DFT results

| Formula | Space group | observed | Method | Remark | ΔE$_{f}$ [eV atom⁻¹] |
|---|---|---|---|---|---|
| Ti$_{12}$ZnSn$_{3}$ | Im$\bar{3}$m | - | r²SCAN | - | -0.25 |
| Ba$_{3}$Ag$_{4}$Sn$_{2}$ | C2/m | - | r²SCAN | - | -0.43 |
| SrLaPt2P2 | P-3m1 | - | MS-B86bl | doubtful: it includes the strain energy of another functional's geometry | -1.24 |
| ordered YAgTe$_{1.5}$S$_{0.5}$ | Cm | - | r²SCAN | - | -1.21 |
| ScHfZn$_{2}$ | Fm$\bar{3}$m | - | r2SCAN-L | doubtful: it includes the strain energy of another functional's geometry | -0.26 |
| Mg6Pt2Ag | P-3m1 | - | r²SCAN | - | -0.50 |
| Ag$_{2}$LiPO$_{4}$ | I$\bar{4}$ | - | LDA | doubtful: it includes the strain energy of another functional's geometry | -1.66 |
| Ca$_{3}$ZnAl$_{3}$Sn$_{2}$ | P$\bar{6}$2m | - | r2SCAN+SOC | doubtful: it includes the strain energy of another functional's geometry | -0.46 |
| ordered Zr$_{0.5}$Ti$_{0.5}$SnSe$_{4}$ | P2 | - | r2SCAN+rVV10 | doubtful: it includes the strain energy of another functional's geometry | -0.89 |
| CaPdCuGa | R3m | - | rMS-RPBEl | doubtful: it includes the strain energy of another functional's geometry | -0.50 |
| HfTa$_{2}$MoC$_{4}$ | I$\bar{4}$m2 | - | PET-MAD-S 1.6 (machine-learned potential) | - | -0.63 |
| Y2PtAl | P4/mmm | - | r2SCAN+D3(BJ)+SOC | - | -0.86 |
| SrAuP | Pmmm | - | LDA | doubtful: it includes the strain energy of another functional's geometry | -0.89 |
| Ir4P5N3 | P1 | - | LDA | - | -0.49 |
| Hf$_{4}$Ti$_{4}$NiPd$_{3}$ | Pm | - | r2SCAN+rVV10 | - | -0.38 |
| SrAlSi2 | P-3m1 | - | LDA | - | -0.36 |
| Ti$_{4}$Mo | I4/m | - | r²SCAN | - | -0.04 |
| Cr$_{4}$Ru | I4/m | - | OFR2 | - | 0.10 |
| aluminum sulfide | Cmc2$_{1}$ | Al2S3 (P61): formation enthalpy = -724 kJ/mol (single crystal, 298 K) | LDA | - | -1.24 |
| In$_{7}$As$_{4}$Sb$_{3}$ | R3 | - | HSE06 | - | -0.29 |
| Zr$_{3}$Te | P4/mmm | - | GGA-PBEsol | - | -0.48 |
| ordered Ta$_{0.75}$Nb$_{0.25}$P$_{2}$ | P1 | - | SCAN+rVV10 | doubtful: it includes the strain energy of another functional's geometry | -0.73 |
| CaAgP | P-62m | - | GGA-PBEsol | - | -0.81 |
| PtPd2Al | I4/mcm | - | r²SCAN | - | -0.69 |